When a neutral antimony antisite on the sulfur site (Sb_S) (6-fold site) in InSbSTe2 in P1 (supercell size: 30 atoms, reference: pure elements) is calculated with rVV10, the defect formation energy is 1.4 eV.
We ran PBEsol on the (10-10) La2PtAs2 surface in P6_3/mmc (3.8 Å thick layer) and found that its ionization potential is 2.8 eV.
We ran PBEsol on the (0001) Mn surface in P6_3/mmc (9.9 Å thick layer) and found that its computed band gap is 0.0 eV. As measured, bulk Mn (phase not stated) has a band gap of 0 eV (a metal, no gap).
When YWAs3 in P21/m is calculated with MACE-MPA-0 (machine-learned potential), the energy of formation is -0.1 eV per atom.
When the (10-11) W4Ni9 surface in R-3m (11.8 Å thick layer) is calculated with PET-OMat-S (machine-learned potential), the surface energy is 2.6 J/m².
When Fe substituting for Co (12-fold site) in Co4N in Pm-3m (1 in 32) is calculated with r²SCAN, the density of states within about 0.4 eV of the Fermi level is 0.794 states/eV per atom, the spin polarisation near the Fermi level is -76.15 %, the net spin moment of the cell is 54.92 μB and the largest spin moment on one atom is 3.263 μB.
We ran PBEsol on hafnium at the copper position (Hf_Cu) in Cu2CdSiS4 in Pmn2_1 (sublattice concentration 1/8) and found that its net spin moment of the cell is 0.979 μB and its largest spin moment on one atom is 0.311 μB.
We ran DD-RSH-CAM on In4GaAlP6 in P3m1 and found that its computed widest gap near the Fermi level is 1.550 eV and its computed gap between filled and empty levels is 1.550 eV.
When the (10-10) Ti5Ni7 surface in P-3m1 (4.1 Å thick layer) is calculated with HSE06, the density of states within about 0.2 eV of the Fermi level is 0.655 states/eV per atom.
When the (10-10) LaScPd2Ga2 surface in P-3m1 (11.5 Å thick layer) is calculated with HSE03+SOC (remark: doubtful), the density of states within about 0.2 eV of the Fermi level is 0.638 states/eV per atom.
When zinc at the gallium position (Zn_Ga) (next to 4 As) in Ga2Al4As5Sb in R3 (sublattice concentration 1/8) is calculated with r²SCAN, the lattice constant a is 7.024 Å, the lattice constant c is 20.06 Å, the mean distance from the doped site to its 4 nearest neighbours is 2.471 Å and the change in volume per atom is -0.123 %.
We ran optB88-vdW on a sheet of Bi2Te3-type In2Te3 (2L) and found that its density of states within about 0.2 eV of the Fermi level is 0.401 states/eV per atom.
When As substituting for Se in Pb4SSe2Te in Cmmm (1 in 8) is calculated with HSE06, the computed widest gap near the Fermi level is 0.568 eV and the computed gap between filled and empty levels is 0.000 eV.
When the (010) surface of Y2ScAlO6 in P21/c (8.3 Å film) is calculated with HSE12, the computed band gap is 5.3 eV.
When calcium at the strontium position (Ca_Sr) in Sr2Rh3Sn in R-3m (sublattice concentration 1/8) is calculated with r²SCAN, the density of states within about 0.4 eV of the Fermi level is 0.581 states/eV per atom.
When Y2CrFe in R3m is calculated with mBEEF, the density of states within about 0.4 eV of the Fermi level is 1.025 states/eV per atom.